## Ir₃NiSi₂ (iridium nickel silicide) [P4̄m2], V_{Ni} (q = 0), 24-atom supercell, referenced to the pure elements
MACE-MPA-0 (machine-learned potential) results
formation energy E_f: 1.39 eV

## Cs₂PdTeO₆ [P3̄m1], Krᵢ (q = 0), 30-atom supercell, referenced to the pure elements
r²SCAN+rVV10 results
remark: doubtful: it includes the strain energy of another functional's geometry
formation energy E_f: 1.96 eV

## Ag₂MoBr₆ (silver molybdenum bromide), Mo_{Ag} (q = 0) in a sheet, 36-atom supercell, referenced to the pure elements
PET-OMat-S (machine-learned potential) results
formation energy E_f: -0.32 eV

## RbScIn₂Cl₆ (rubidium scandium indium chloride) [R3], Clᵢ (q = 0), 30-atom supercell, referenced to the pure elements
DFT-LDA results
remark: doubtful: it includes the strain energy of another functional's geometry
formation energy E_f: -0.70 eV

## HfZrCN [I-4m2], neutral N vacancy, 32-atom cell, from the pure elements
GAM results
remark: doubtful: it includes the strain energy of another functional's geometry
formation energy E_f: 2.06 eV

## Hf3CrAl3Ge2 [P31m], neutral Hf vacancy, 27-atom cell, from the pure elements
SCAN+rVV10 results
remark: doubtful: it includes the strain energy of another functional's geometry
formation energy E_f: 1.87 eV

## Mg-La-Au-Ga compound MgLa₂Au₃Ga₄ [P4̄m2], V_{Ga} (q = 0) (site 3 of 3), 30-atom supercell, referenced to the pure elements
BEEF-vdW results
remark: doubtful: it includes the strain energy of another functional's geometry
formation energy E_f: 0.95 eV

## Hg₃Zn₅S₆Se₂ [P3m1], V_{Hg} (q = 0) (site 1 of 3), 48-atom supercell, referenced to the pure elements
DFT-LDA results
remark: doubtful: it includes the strain energy of another functional's geometry
formation energy E_f: 1.98 eV

## Li-Nb-Ir-Al compound LiNbIrAl [F4̄3m], Li_{Ir} (q = 0), 32-atom supercell, referenced to the pure elements
GGA-PBEsol results
formation energy E_f: 4.83 eV

## Ti₃MoSi₄ (titanium molybdenum silicide) [Pmmm], V_{Mo} (q = 0), 32-atom supercell, referenced to the pure elements
HSE results
remark: doubtful: it includes the strain energy of another functional's geometry
formation energy E_f: 1.43 eV

## Ba-Rh-Pd-Au compound Ba₆RhPd₂Au [R3], Nᵢ (q = 0), 30-atom supercell, referenced to the pure elements
PET-OMAD-S (machine-learned potential) results
formation energy E_f: -0.75 eV

## CaZnGe (calcium zinc germanide) [P6₃/mmc], V_{Ca} (q = 0), 24-atom supercell, referenced to the pure elements
SevenNet-l3i5 (machine-learned potential) results
formation energy E_f: 2.62 eV

## Zr₂Fe₃Ge (zirconium iron germanide) [P6₃/mmc], Zr_{Fe} (q = 0), 36-atom supercell, referenced to the pure elements
HSE results
remark: doubtful: it includes the strain energy of another functional's geometry
formation energy E_f: 1.79 eV

## ordered WGe₀.₅Si₁.₅ [P2₁/m], V_{Ge} (q = 0), 24-atom supercell, referenced to the pure elements
GGA-PBEsol results
formation energy E_f: 2.16 eV

## Ta₃TiV₂C₆ (tantalum titanium vanadium carbide) [P3m1], Ti_{Ta} (q = 0) (site 1 of 3), 48-atom supercell, referenced to the pure elements
GGA-PBEsol results
formation energy E_f: -0.78 eV

## Ga₃AlP₃As [Pmm2], V_{Ga} (q = 0) (site 3 of 3), 32-atom supercell, referenced to the pure elements
SCAN+rVV10 results
remark: doubtful: it includes the strain energy of another functional's geometry
formation energy E_f: 4.16 eV

## Y₆ScAlN₈ (yttrium scandium aluminum nitride) [R3̄m], V_{Y} (q = 0) (site 1 of 3), 48-atom supercell, referenced to the pure elements
r²SCAN results
formation energy E_f: 9.39 eV

## Al₆PAs₃Sb₂ [Pm], V_{As} (q = 0) (site 2 of 3), 24-atom supercell, referenced to the pure elements
r²SCAN results
formation energy E_f: 3.96 eV

## Sb6STe8 [Cm], neutral Te vacancy (site 1 of 5), 30-atom cell, from the pure elements
PET-OMAD-S+D3(BJ) (machine-learned potential) results
formation energy E_f: 1.40 eV

## C15 ScIr₂ [Fd3̄m], V_{Sc} (q = 0), iridium-rich, 24 atoms/cell
DFT-LDA results
remark: doubtful: it includes the strain energy of another functional's geometry
formation energy E_f: 3.04 eV

## Ag6Cu [I4/mmm], neutral Cu-on-Ag antisite (site 3 of 3), 35-atom cell, Cu-rich
r²SCAN results
formation energy E_f: 0.27 eV

## Ca5Mg [P4/mmm], neutral Mg vacancy, 24-atom cell, Ca-rich
SevenNet-0 (machine-learned potential) results
formation energy E_f: 0.25 eV

## Zr₂SnPtSe₈ (zirconium tin platinum selenide) [P3m1], Oᵢ (q = 0), 36-atom supercell, referenced to the pure elements
HSE06+D3(BJ) results
remark: doubtful: it includes the strain energy of another functional's geometry
formation energy E_f: -1.67 eV

## Sc₂In₃GaN₆ (scandium indium gallium nitride) [C2/m], Ga_{In} (q = 0) (site 1 of 2), 36-atom supercell, referenced to the pure elements
GGA-PBEsol results
formation energy E_f: -0.55 eV